When the CH2C* + O* → CHC* + OH* step on the (211) surface of Rh is calculated with r2SCAN+rVV10//rev-vdW-DF2 (remark: the same calculation in rev-vdW-DF2 missed its lab check; the slab's lower magnetic state isn't used), the activation barrier from the separately adsorbed reactants is 1.24 eV. We ran HSE06 ΔSCF on r2SCAN+rVV10 geometries on a C atom (in C6H19N3OTa; bonded to 3 H and N; one of 6 alike) of the adsorbed product of the step O-Ta(NMe2)4* + H2O → O-Ta(NMe2)3(OH)* + HNMe2 (earlier: Ta(NMe2)5 binds at O-H and loses NMe2 as HNMe2) on α-cristobalite SiO2(101) surface with 4.9 single silanol groups per nm² (areal coverage of 0.61 per square nanometer) (remark: not checked against measurements; the product may have lower forms) and found that its core-level C 1s binding-energy shift (relative to C bonded to 3 H and N in gaseous Ta(NMe2)5) is 0.62 eV. When P at the Σ3 (112)[1-10] symmetric tilt grain boundary in fcc Cu (one solute atom per 0.63 nm²) is calculated with RPBE (remark: only its sign in r2SCAN was checked against measurements), the Rice-Wang change in the work of separation per solute atom (negative if embrittling) (solute at its most stable site on either fracture surface) is -0.79 eV. When the reaction MoCl5 → MoCl4* + Cl* at a full inhibitor layer of aniline (bound by aniline → C6H6N* + ½ H2; 3.4 per nm²), less one molecule per cell, on bare WC(0001), ending in W (0.88 nm² cell, gas at 10 Pa) is calculated with transition-state theory on r2SCAN+rVV10 (remark: not checked against measurements; from a constrained structure, not a true saddle; the product can fall back, so it assumes a further step that takes 1 s; the true top may be higher; with estimated vibrations), the log10 of the net rate per site in s⁻¹, ignoring competing reactions (250 °C) is -2.8, the log10 of the net rate per site in s⁻¹, ignoring competing reactions (400 °C) is -2.2 and the log10 of the net rate per site in s⁻¹, ignoring competing reactions (550 °C) is -1.8. When the gas-phase reaction SiMe(OMe)3 + H2O → Si(OH)(OMe)3 + CH4 is calculated with transition-state theory on PBE0-D3(BJ) (remark: not checked against measurements; the barrier from the reactants' complex may be much higher), the log10 of the rate per molecule in s⁻¹ under 100 Pa of the co-reactant (200 °C) is -16.6, the log10 of the rate per molecule in s⁻¹ under 100 Pa of the co-reactant (300 °C) is -13.5 and the log10 of the rate per molecule in s⁻¹ under 100 Pa of the co-reactant (400 °C) is -11.2. When the gas-phase dissociative electron attachment e⁻ + Zn(OH)(Me-amd) → Zn(OH) + Me-amd⁻ (Me-amd: N,N'-dimethylacetamidinato) is calculated with PBE0-D3(BJ)//ωB97X-D3(BJ) (remark: not checked against measurements), the thermochemical threshold energy at 0 K is 1.93 eV. We ran DFT-r2SCAN on N on O's site in amorphous In-Zn oxide (In:Zn = 1:3) (at an O site originally bonded to Zn at 1.96 Å, Zn at 1.96 Å, Zn at 2.00 Å, Zn at 2.05 Å, Fermi level at the conduction band minimum, against ½N2 and ½O2) (remark: a learned potential made the glass; not checked against measurements, and a related check on crystals missed; one site in one model) and found that its formation energy (charge -1) is 4.05 eV. When the etch step (*Si)GeCl3 + *Si-Cl → *Si-*Si + GeCl4(g), where the two that stay were already bonded before the step (GeCl4 leaving, with a neighbour's Cl; once the site has reacted with 2 Cl2; Ge in place of the reacting Si atom) on Si(100)-(2×1), with one Cl on each dimer atom (1.18 nm² cell) is calculated with transition-state theory on rev-vdW-DF2//r2SCAN+rVV10 (remark: r2SCAN+rVV10 missed its lab check on barriers; includes the strain of a crowded layer), the log10 of the rate constant of crossing the barrier in s⁻¹ (from an intermediate, 25 °C) is 10.2, the log10 of the rate constant of crossing the barrier in s⁻¹ (from an intermediate, 250 °C) is 11.3 and the log10 of the rate constant of crossing the barrier in s⁻¹ (from an intermediate, 600 °C) is 11.9. When CoWB [Pnma, orthorhombic] (crystal structure from r2SCAN, cell edges b, a, c in order of increasing length) is calculated with r2SCAN + Boltzmann transport with a constant mean free path (remark: this method missed its lab check; the bands' parts of the mean Hall coefficient nearly cancel, so unequal scattering could change even its sign), the ordinary weak-field Hall coefficient at 295 K (negative if electron-like) (field along a) is 5.16 ×10⁻¹⁰ m³/C, the ordinary weak-field Hall coefficient at 295 K (negative if electron-like) (field along b) is 5.79 ×10⁻¹⁰ m³/C, the ordinary weak-field Hall coefficient at 295 K (negative if electron-like) (field along c) is -9.01 ×10⁻¹⁰ m³/C and the ordinary weak-field Hall coefficient at 295 K (negative if electron-like) (averaged over directions) is 0.647 ×10⁻¹⁰ m³/C. We ran PBE0-D3(BJ)//ωB97X-D3(BJ) on the gas-phase dissociative electron attachment e⁻ + Mg(vinyl)Cl → Mg(vinyl)⁻ + Cl (remark: not checked against measurements) and found that its thermochemical threshold energy at 0 K is 3.82 eV. When a free-standing α-Ga2O3(11-20) thin film (corundum, R-3c, 6 cation layers) (indices for (a, b, c) = (5.0, 5.0, 13.4) Å, 2 HF(ads) per 39 Å² on each side) is calculated with r2SCAN+rVV10 (remark: not checked against measurements), the spacing between cation layers 1 and 2 (counted from the surface, mean of both faces) is 2.506 Å, the spacing between cation layers 2 and 3 (counted from the surface, mean of both faces) is 2.492 Å and the spacing between cation layers 3 and 4 (counted from the surface, mean of both faces) is 2.495 Å. When a W atom (in F5W; bonded to 5 F, and to 2 O of the surface) of the adsorbed product of the step O-H* + WF6 → O-WF5* + HF on a-InGaZnO4 with OH coverage of 6.9 nm⁻² (areal coverage of 0.86 per square nanometer) is calculated with PBEsol ΔSCF on r2SCAN+rVV10 geometries (remark: its lab check passed, but had no case like this; one small patch, and a learned potential made the glass; the surface is metastable, as it has a lower form; its calibration, in a metal, may not carry over; the product may have lower forms; less sure, as electrons probably drifted into a level that the hole pulls down; functionals disagree widely; less sure for a transition metal in a compound), the core-level W 4f7/2 binding energy (from the vacuum level of the adsorbate-free surface, calibrated to one measured line) is 41.29 eV. We ran PBEsol on r2SCAN+rVV10 geometries on an isolated slab with 6 metal-atom layers built from bulk P42/nmc HfO2 in the (101) orientation (3.6 × 3.6 × 5.2 Å cell setting, bare surfaces, 1 Hf replaced by Ba in the 2nd cation layer and 1 O removed from the slab per 45 Å² cell) (remark: the same calculation in r2SCAN+rVV10 missed its lab check; the doped film is only metastable; includes the doped film's leaving its phase with the dopants in the middle) and found that its segregation energy from the film's middle (negative if favorable) is -0.085 eV per Ba. We ran DFT-r2SCAN on an In atom (bonded to 6 O; 3.49 Å from the defect) at interstitial H (charge -1; as H on metal; nearest metals In at 1.8 Å, In at 1.9 Å, Ga at 2.8 Å, Ga at 3.2 Å and In at 3.5 Å) in amorphous In-Ga oxide (In:Ga = 3:1) (remark: such values missed their lab check, which had only other elements; a learned potential made the glass; usually not the lowest form at this charge; the sign means little, as η is near 1) and found that its quadrupole coupling C_Q of ¹¹⁵In is -234 MHz and its field-gradient asymmetry η is 0.98. We ran LDA on PBEsol geometries on randomly distributed Ti vacancies in titanium(III) nitride [Fm-3m, cubic] (defect-to-lattice-site ratio 5.8:100, corresponding to 12% of the titanium positions) and found that its density of states at the Fermi level is 0.30 states/(eV atom). We ran DFT-r2SCAN on an In atom (bonded to 6 O; 2.69 Å from the defect) at interstitial H (charge -1; as a hydroxyl; nearest metals In at 2.6 Å, In at 2.7 Å, Zn at 2.8 Å, Ga at 2.8 Å and Zn at 3.2 Å) in a-In–Ga–Zn–O with cation ratio In:Ga:Zn = 2:1:1 (remark: not checked against measurements; a learned potential made the glass; it may ionize in a larger cell; metals trap two of the electrons, and in HSE06 such forms are almost never as stable as charge +1; without the cell's charged background, about 0.2 eV higher per unit of positive charge; with the core hole its sign may differ) and found that its initial-state In 1s binding-energy shift (relative to its element's mean in the defect-free film) is -0.23 eV and its initial-state In 1s binding-energy shift (relative to the same atom without the defect) is 0.04 eV. We ran RPBE-D3//r2SCAN+rVV10 on O2 adsorbed on fluorinated bixbyite In2O3(111), with 3.4 bridging F per nm² (coverage 0.56 per nm², intact) (remark: not checked against measurements) and found that its adsorption energy (negative if bound) is -0.14 eV. We ran RPBE ΔSCF on r2SCAN+rVV10 geometries on a surface Ir atom (bonded to 9 Ir, and to N of the adsorbate; 0.1 Å above the adsorbate-free surface's top heavy atom; one of 2 alike) beside intact adsorbed benzotriazole on adsorbate-free Ir(111) (areal coverage of 0.98 per square nanometer) (remark: its lab check passed, but had no case like this) and found that its core-level Ir 4f7/2 binding energy (from the Fermi level, calibrated to one measured line) is 60.55 eV and its core-level Ir 4f7/2 binding-energy shift (relative to the substrate's own line) is -0.26 eV. When the gas-phase reaction Al(CH3)3 + Si(OOH)(OSiH3)3 → Al(OOSi(OSiH3)3)(CH3)2 + CH4 (second reactant: a molecular model of a hydroperoxide; surface modeled: silica) is calculated with ωB97M-V//ωB97X-D3(BJ) (remark: another of the model's groups binds in the highest saddle, which may lie too low), the Eckart tunneling factor at the highest transition state (100 °C) is 1, the Eckart tunneling factor at the highest transition state (200 °C) is 1, the Eckart tunneling factor at the highest transition state (300 °C) is 1 and the Eckart tunneling factor at the highest transition state (400 °C) is 1. When the reaction NH2* + OctPO3H2 → C8H18O3P* + NH3 (OctPO3H2 = octylphosphonic acid) on amorphous Si3N4 with 4.3×10¹⁴ cm⁻² NH2 and 4.3×10¹⁴ cm⁻² NH (2.33 nm² supercell, gas pressure 10 Pa) is calculated with transition-state theory on rev-vdW-DF2//r2SCAN+rVV10 (remark: this method missed its lab check on sticking probabilities; its edge-sharing tetrahedra may be unusually reactive; one patch of a glass that a learned potential made; other bonds change too; the slab has a lower form; with estimated vibrations), the log10 of the net rate per site in s⁻¹, ignoring competing reactions (150 °C) is 4.2, the log10 of the net rate per site in s⁻¹, ignoring competing reactions (250 °C) is 4.2, the log10 of the net rate per site in s⁻¹, ignoring competing reactions (350 °C) is 3.9 and the log10 of the net rate per site in s⁻¹, ignoring competing reactions (450 °C) is 3.1. We ran transition-state theory on r2SCAN+rVV10 on the reaction O-H* + Mo(PhEt)2 → O-Mo(PhEt)(PhEt·H)* (Mo(PhEt)2 = bis(ethylbenzene)molybdenum) at a full inhibitor layer of butylphosphonic acid (bound by BuPO3H2 + OH* → PC4H10O3* + H2O; 5.4 per nm²) on amorphous Al2O3 with 7.2×10¹⁴ OH/cm² (1.11 nm² supercell, gas pressure 10 Pa) (remark: not checked against measurements; a surface atom is drawn up, over an unknown barrier; crowded by its periodic images; from a constrained structure, not a true saddle; one patch of a glass that a learned potential made; the reference layer relaxed to a lower form; the slab has a lower form; with estimated vibrations) and found that its log10 of the prefactor of the reaction from the adsorbed state in s⁻¹ (250 °C) is 12.2 and its log10 of the rate constant of the reaction from the adsorbed state in s⁻¹ (250 °C) is -142.3. When the first intermediate in the cleavage of the In–N bond of the InN cluster model In(OH)2(H2O)-NHIn(OH)2(H2O) by HF2⁻ in water (3 further explicit waters, etchant at 1 mol/L, a path on which the metal first binds the new group; at this point: with the bond whole and a new group other than water on the metal) is calculated with ωB97M-V/SMD//B3LYP-D4, the In-N Wiberg bond order (bond to the leaving group) is 0.42, the intrinsic atomic orbital charge on the central In is 1.56 e, the intrinsic atomic orbital charge on the leaving N is -1.01 e and the In-F Wiberg bond order (new bond) is 0.38. When the reaction 2 NiCp2(g) + SiH3N(CH3)2(g) → Ni2Si(s) + 4 CpH(g) + CH3NCH2(g) is calculated with rev-vdW-DF2 (remark: this method missed its lab check, putting depositions too far uphill), the electronic reaction energy is -2.16 eV, the reaction free energy with each gas at 1 bar (200 °C) is -3.51 eV, the reaction free energy with each gas at 1 bar (300 °C) is -3.80 eV and the reaction free energy with each gas at 1 bar (400 °C) is -4.08 eV. We ran ωB97X-D3(BJ) on the product complex of the gas-phase protolysis MoCp(CO)2(NO) + N2H4 → Mo(NH2NH)(CO)2(NO) + CpH (singlet state) and found that its entropy at 298 K and 1 bar relative to the separated reactants is -178.7 J/(mol K) and its total Hirshfeld charge on the first reactant's atoms is 0.09 e. When the gas-phase dissociation Co(MeCp)(CO)2⁺ → Co(CO)2 + MeCp⁺ is calculated with ωB97M-V//ωB97X-D3(BJ) (remark: not checked against measurements; the double hybrid and the other functionals disagree; a ground state's spin is unsure), the dissociation energy at 0 K is 4.58 eV. We ran ωB97M-V//ωB97X-D3(BJ) on the gas-phase dissociative ionization e⁻ + NiCpH → NiCp⁺ + H + 2 e⁻ (remark: not checked against measurements) and found that its thermochemical threshold energy at 0 K is 9.67 eV. When the reaction Si-O + NH3 → Si-NH2 + H-O of one molecule with one Si-O bond in amorphous SiOCN with 11% H (modelled as Si40O40N18C10H14) (at one 1.62 Å bond picked as typical, with the attacked Si bonded to 3 O and 1 N, and the leaving O to 2 Si at an angle of 120° to the bond) is calculated with r2SCAN on r2SCAN+rVV10 geometries (remark: the same calculation in r2SCAN+rVV10 missed its lab check on reaction energies; the glass is a bond-switching model; the attacked bond doesn't fully break), the reaction energy (from the free gas and the empty glass, negative if favourable) is 1.80 eV. We ran ωB97M-V//ωB97X-D3(BJ) on the gas-phase dissociative ionization e⁻ + nPrOH → CH2CH2OH⁺ (rearranged) + CH3 + 2 e⁻ (parent molecule: 1-propanol) and found that its thermochemical threshold energy at 0 K is 10.10 eV. When Al on Si's site next to interstitial C in 4H-SiC [P63mc] (4H polytype, charge 0, spin 1/2, on the quasi-cubic site of Si, about Cs symmetry, nucleus: Si with 5 C at 1.84 to 1.98 Å, 1.98 Å from the atom with the most spin) is calculated with PBEsol on HSE06 geometries, the net spin on the atom (in its Voronoi cell) is 0.051 electrons. When the isolated neutral Cu–Hg diatomic system (lowest-lying state found, classical elastic scattering, repulsive part of the interaction, Cu initially at rest, vs. Hg lab kinetic energy) is calculated with scalar-relativistic r2SCAN (remark: not checked against measurements), the nuclear stopping cross section (at 416 eV) is 711 eV Å², the nuclear stopping cross section (at 1247 eV) is 1360 eV Å², the nuclear stopping cross section (at 4157 eV) is 2550 eV Å² and the nuclear stopping cross section (at 12470 eV) is 4290 eV Å². When the reaction AlH(MeCp)* → Al(MeCp)* + H* on Al/Sc-terminated Al3Sc(111) is calculated with harmonic transition-state theory on rev-vdW-DF2 (remark: this method missed its lab check on barriers), the log10 of the forward rate constant in s⁻¹ (200 °C) is 11.3, the log10 of the forward rate constant in s⁻¹ (300 °C) is 11.6, the log10 of the forward rate constant in s⁻¹ (400 °C) is 11.9 and the log10 of the backward rate constant in s⁻¹ (300 °C, per site at unit coverages) is 10.1. We ran DFT-r2SCAN on Ni–vacancy pair on the Al sublattice in Al3Ni5 [Cmmm, orthorhombic] (cell chosen so that a < b) (remark: this method missed its lab check on diffusion in compounds; a lower form of the defect may exist) and found that its effective formation energy (stoichiometric crystal at 300 °C) is 2.03 eV.